Computed values

- amorphous InGaZnO4, O atom (bonded to 1 In, 1 Ga and 1 Zn; 2.54 Å from the defect) at an O vacancy holding one H (charge +1; as H on metal; the missing O was bonded to 1 In and 2 Zn; nearest metals Zn at 2.0 Å, In at 2.1 Å, Zn at 2.3 Å, Ga at 2.8 Å and Ga at 3.0 Å): HSE06 on r2SCAN geometries (remark: such values missed their lab check; a learned potential made the glass) ¹⁷O NMR quadrupolar coupling parameter C_Q 5.91 MHz